{"compound": "HfF4(100)", "system": "reaction Hf* + 4 F* + 2 Hacnac(g) → Hf vacancy + HfF2(acnac)2(g) + 2 HF(g) (acnac = 4-iminopent-2-en-2-olate) at a top Hf atom (originally bonded to 6 F), 1.52 nm² cell", "method": "rev-vdW-DF2//r²SCAN+rVV10", "remark": "r2SCAN+rVV10 missed its lab check on which materials etch", "overall reaction energy per atom removed [eV]": 2.64}
{"compound": "α-AlF3(01-12) at its fivefold site", "system": "reaction Al* + 3 F* + 2 HI(g) → Al vacancy + AlFI2(g) + 2 HF(g) at a top Al atom (originally bonded to 5 F), 1.92 nm² cell", "method": "HSE06-D3(BJ)//r²SCAN+rVV10", "remark": "r2SCAN+rVV10 missed its lab check on which materials etch", "overall reaction energy per atom removed [eV]": 5.64}
{"compound": "bulk solid phase of CoCl₂", "space_group": "R-3m", "system": "etch reaction CoCl2(s) + NMe3(g) → CoCl2(NMe3)(g)", "method": "rev-vdW-DF2//r²SCAN+rVV10", "remark": "only r2SCAN+rVV10 has a lab check's verdict", "overall reaction energy per atom removed [eV]": 0.59}
{"compound": "NiCl₂(10-14)", "system": "reaction Ni* + 2 Cl* + PF3(g) → Ni vacancy + NiCl2(PF3)(g) at a top Ni atom (originally bonded to 5 Cl), 1.44 nm² supercell", "method": "RPBE//r²SCAN+rVV10", "remark": "not checked against measurements; another spin state is close in energy", "overall reaction energy per atom removed [eV]": 1.01}
{"compound": "LaF3(0001)", "system": "reaction La* + 3 F* + 3 CH3COOH(g) → La vacancy + La(CH3COO)3(g) + 3 HF(g) at a top La atom (originally bonded to 9 F), 1.33 nm² cell", "method": "rev-vdW-DF2//r²SCAN+rVV10", "remark": "r2SCAN+rVV10 missed its lab check on which materials etch", "overall reaction energy per atom removed [eV]": 5.19}
{"compound": "Co(0001) with an adatom", "system": "reaction Co* + 2 HCl(g) + 2 NH3(g) → CoCl2(NH3)2(g) + H2(g) at the added Co atom (originally bonded to 3 Co), 1.31 nm² cell", "method": "rev-vdW-DF2//r²SCAN+rVV10", "remark": "not checked against measurements; another spin state is close in energy", "overall reaction energy per atom removed [eV]": -1.62}
{"compound": "(100) face of β-ZrF₄", "system": "reaction Zr* + 4 F* + 2 iPrOH(g) → Zr vacancy + ZrF2(OiPr)2(g) + 2 HF(g) at a top Zr atom (originally bonded to 6 F), 1.54 nm² supercell", "method": "HSE06-D3(BJ)//r²SCAN+rVV10", "remark": "r2SCAN+rVV10 missed its lab check on which materials etch", "overall reaction energy per atom removed [eV]": 3.74}
{"compound": "bare hexagonal La2O3(0001)", "system": "reaction La* + 3 Hhfac(g) → La vacancy holding 3 H + La(hfac)3(g) at a top La atom (originally bonded to 6 O), 1.20 nm² cell", "method": "RPBE//r²SCAN+rVV10", "remark": "r2SCAN+rVV10 missed its lab check on which materials etch", "overall reaction energy per atom removed [eV]": -2.53}
{"compound": "bulk solid phase of PbF₂", "space_group": "Fm-3m", "system": "etch reaction PbF2(s) + Hhfac(g) → PbF(hfac)(g) + HF(g)", "method": "ωB97M-V//r²SCAN+rVV10", "remark": "only r2SCAN+rVV10 has a lab check's verdict", "overall reaction energy per atom removed [eV]": 2.00}
{"compound": "LaCl₃(10-10)", "system": "reaction La* + 3 Cl* + 2 CO(g) → La vacancy + LaCl3(CO)2(g) at a top La atom (originally bonded to 8 Cl), 1.96 nm² supercell", "method": "RPBE//r²SCAN+rVV10", "remark": "not checked against measurements", "overall reaction energy per atom removed [eV]": 1.63}
{"compound": "LiF(100)", "system": "reaction Li* + F* + NMe3(g) → Li vacancy + LiF(NMe3)(g) at a top Li atom (originally bonded to 5 F), 1.18 nm² supercell", "method": "RPBE//r²SCAN+rVV10", "remark": "not checked against measurements", "overall reaction energy per atom removed [eV]": 2.55}
{"compound": "bare (0001) face of alpha-phase Al₂O₃", "system": "reaction Al* + 3 HCl(g) + 2 PMe3(g) → Al vacancy holding 3 H + AlCl3(PMe3)2(g) at a top Al atom (originally bonded to 3 O), 1.37 nm² supercell", "method": "ωB97M-V//r²SCAN+rVV10", "remark": "not checked against measurements", "overall reaction energy per atom removed [eV]": -3.59}
{"compound": "fluorinated monoclinic HfO₂(-111) surface at a F coverage of 18.3 nm⁻²", "system": "reaction Hf* + 4 F* + 2 Hhfac(g) → Hf vacancy + HfF2(hfac)2(g) + 2 HF(g) at a top Hf atom (originally bonded to already come out onto the surface, 6.3 Å from its site, and has 6 F), 1.31 nm² cell of a rebuilt version of the surface", "method": "HSE06-D3(BJ)//r²SCAN+rVV10", "remark": "r2SCAN+rVV10 missed its lab check on which materials etch; the surface has many rebuilt forms, and lower ones may exist; the surface is metastable, as it has a lower form", "overall reaction energy per atom removed [eV]": 2.20}
{"compound": "bulk solid phase of AgCl", "space_group": "Fm-3m", "system": "etch reaction AgCl(s) + Hacac(g) → Ag(acac)(g) + HCl(g)", "method": "ωB97M-V//r²SCAN+rVV10", "remark": "only r2SCAN+rVV10 has a lab check's verdict", "overall reaction energy per atom removed [eV]": 3.01}
{"compound": "β-Ga₂O₃(010) slab with a fluorinated surface holding 11.6 F per nm²", "system": "reaction Ga* + 3 F* + TMEDA(g) → Ga vacancy + GaF3(TMEDA)(g) (TMEDA = tetramethylethylenediamine) at a top Ga atom (originally bonded to 3 F and 2 O), 1.37 nm² supercell", "method": "RPBE//r²SCAN+rVV10", "remark": "not checked against measurements; the surface is metastable, as it has a lower form", "overall reaction energy per atom removed [eV]": 0.92}
{"compound": "adsorbate-free wurtzite ZnO(10-10)", "system": "reaction Zn* + 2 HCl(g) + PMe3(g) → Zn vacancy holding 2 H + ZnCl2(PMe3)(g) at a top Zn atom (originally bonded to 3 O), 1.34 nm² supercell", "method": "rev-vdW-DF2//r²SCAN+rVV10", "remark": "not checked against measurements", "overall reaction energy per atom removed [eV]": -2.21}
{"compound": "HfF4(100)", "system": "reaction Hf* + 4 F* + 2 CH3OH(g) → Hf vacancy + HfF2(OCH3)2(g) + 2 HF(g) at a top Hf atom (originally bonded to 6 F), 1.52 nm² cell", "method": "rev-vdW-DF2//r²SCAN+rVV10", "remark": "r2SCAN+rVV10 missed its lab check on which materials etch", "overall reaction energy per atom removed [eV]": 3.44}
{"compound": "MnCl₂(10-14)", "system": "reaction Mn* + 2 Cl* + TMEDA(g) → Mn vacancy + MnCl2(TMEDA)(g) (TMEDA = tetramethylethylenediamine) at a top Mn atom (originally bonded to 5 Cl), 1.58 nm² supercell", "method": "HSE06-D3(BJ)//r²SCAN+rVV10", "remark": "not checked against measurements", "overall reaction energy per atom removed [eV]": 0.99}
{"compound": "F-covered amorphous HfO₂ (6.7 F atoms/nm²)", "system": "reaction Hf* + 4 F* + 2 SiI4(g) → Hf vacancy + HfF2I2(g) + 2 SiFI3(g) at a top Hf atom (originally bonded to 5 F and 1 O), 1.19 nm² supercell", "method": "rev-vdW-DF2//r²SCAN+rVV10", "remark": "r2SCAN+rVV10 missed its lab check on which materials etch; one patch of a glass that a learned potential made; the surface is metastable, as it has a lower form", "overall reaction energy per atom removed [eV]": 3.13}
{"compound": "bulk CuCl2", "space_group": "C2/m", "system": "etch reaction CuCl2(s) + 2 CO(g) → CuCl2(CO)2(g)", "method": "rev-vdW-DF2//r²SCAN+rVV10", "remark": "only r2SCAN+rVV10 has a lab check's verdict", "overall reaction energy per atom removed [eV]": 0.55}
{"compound": "fluorinated monoclinic ZrO₂(-111) surface at a F coverage of 18.0 nm⁻²", "system": "reaction Zr* + 4 F* + HBr(g) → Zr vacancy + ZrF3Br(g) + HF(g) at a top Zr atom (originally bonded to already come out onto the surface, 6.4 Å from its site, and has 6 F), 1.33 nm² cell of a rebuilt version of the surface", "method": "HSE06-D3(BJ)//r²SCAN+rVV10", "remark": "r2SCAN+rVV10 missed its lab check on which materials etch; the surface has many rebuilt forms, and lower ones may exist; the surface is metastable, as it has a lower form", "overall reaction energy per atom removed [eV]": 2.58}
{"compound": "amorphous GaF₃ model", "system": "reaction Ga* + 3 F* + CH4(g) → Ga vacancy + GaF2(CH3)(g) + HF(g) at a top Ga atom (originally bonded to 5 F), 1.39 nm² supercell", "method": "HSE06-D3(BJ)//r²SCAN+rVV10", "remark": "r2SCAN+rVV10 missed its lab check on which materials etch; one site of one small amorphous model", "overall reaction energy per atom removed [eV]": 3.23}
{"compound": "fluorinated In₂O₃(111) surface of the bixbyite phase at a F coverage of 3.4 nm⁻²", "system": "reaction In* + 3 F* + Sn(acac)2(g) → In vacancy + InF2(acac)(g) + SnF(acac)(g) at a top In atom (originally bonded to 3 O and 3 F), 1.78 nm² supercell", "method": "rev-vdW-DF2//r²SCAN+rVV10", "remark": "r2SCAN+rVV10 missed its lab check on which materials etch", "overall reaction energy per atom removed [eV]": 4.49}
{"compound": "MgF₂(110)", "system": "reaction Mg* + 2 F* + NH3(g) → Mg vacancy + MgF2(NH3)(g) at a top Mg atom (originally bonded to 5 F), 1.58 nm² supercell", "method": "HSE06-D3(BJ)//r²SCAN+rVV10", "remark": "not checked against measurements", "overall reaction energy per atom removed [eV]": 4.70}
{"compound": "amorphous AlOF model", "system": "reaction Al* + 3 F* + H2(g) → Al vacancy + AlHF2(g) + HF(g) at a top Al atom (originally bonded to 4 F and 2 O), 1.39 nm² cell of a rebuilt version of the surface", "method": "rev-vdW-DF2//r²SCAN+rVV10", "remark": "r2SCAN+rVV10 missed its lab check on which materials etch; one site of one small amorphous model", "overall reaction energy per atom removed [eV]": 6.19}
{"compound": "bulk MgCl2", "space_group": "R-3m", "system": "etch reaction MgCl2(s) + 2 THF(g) → MgCl2(THF)2(g)", "method": "HSE06-D3(BJ)//r²SCAN+rVV10", "remark": "only r2SCAN+rVV10 has a lab check's verdict", "overall reaction energy per atom removed [eV]": 0.38}
{"compound": "bare anatase TiO2(101)", "system": "reaction Ti* + 4 HCOOH(g) → Ti vacancy holding 4 H + Ti(HCOO)4(g) at a top Ti atom (originally bonded to 5 O), 1.55 nm² cell", "method": "rev-vdW-DF2//r²SCAN+rVV10", "remark": "r2SCAN+rVV10 missed its lab check on which materials etch; the last uptake includes an O atom's return to its site", "overall reaction energy per atom removed [eV]": -0.47}
{"compound": "bulk solid phase of ScF₃", "space_group": "Pm-3m", "system": "etch reaction ScF3(s) + 2 HNMe2(g) → ScF(NMe2)2(g) + 2 HF(g)", "method": "rev-vdW-DF2//r²SCAN+rVV10", "remark": "only r2SCAN+rVV10 has a lab check's verdict", "overall reaction energy per atom removed [eV]": 5.77}
{"compound": "bulk SnF4", "space_group": "I4/mmm", "system": "etch reaction SnF4(s) + 2 Hhfac(g) → SnF2(hfac)2(g) + 2 HF(g)", "method": "RPBE//r²SCAN+rVV10", "remark": "only r2SCAN+rVV10 has a lab check's verdict", "overall reaction energy per atom removed [eV]": 0.36}
{"compound": "ZnF₂(110)", "system": "reaction Zn* + 2 F* + Hacac(g) → Zn vacancy + ZnF(acac)(g) + HF(g) at a top Zn atom (originally bonded to 5 F), 1.65 nm² supercell", "method": "HSE06-D3(BJ)//r²SCAN+rVV10", "remark": "r2SCAN+rVV10 missed its lab check on which materials etch", "overall reaction energy per atom removed [eV]": 3.03}
{"compound": "InF3(01-12)", "system": "reaction In* + 3 F* + HBr(g) → In vacancy + InF2Br(g) + HF(g) at a top In atom (originally bonded to 6 F), 1.17 nm² cell", "method": "rev-vdW-DF2//r²SCAN+rVV10", "remark": "r2SCAN+rVV10 missed its lab check on which materials etch", "overall reaction energy per atom removed [eV]": 3.44}
{"compound": "YF₃(010)", "system": "reaction Y* + 3 F* + 3 Si(CH3)3(OCH3)(g) → Y vacancy + Y(OCH3)3(g) + 3 SiF(CH3)3(g) at a top Y atom (originally bonded to 8 F), 1.66 nm² supercell", "method": "HSE06-D3(BJ)//r²SCAN+rVV10", "remark": "r2SCAN+rVV10 missed its lab check on which materials etch", "overall reaction energy per atom removed [eV]": 6.10}